DFT results

NbRuTaV [P4mm]; HSEsol; volume per atom 15.2 Å³/atom